Computed values

- monoclinic ZrO2 in P21/c, Au on Zr's site, charge +1, atom: Au with 6 O at 1.97 to 2.10 Å, part of the defect: r2SCAN ΔSCF (remark: such values missed their lab check, which had only other elements; the frozen core may make Au's shifts too large; less sure, as charge may have moved towards the hole) Au 4f core-level binding energy shift relative to substitutional Au on the Zr site in charge state -3 4.72 eV, core-hole screening contribution to the Au 4f binding-energy shift with respect to substitutional Au_Zr with charge -3 -1.16 eV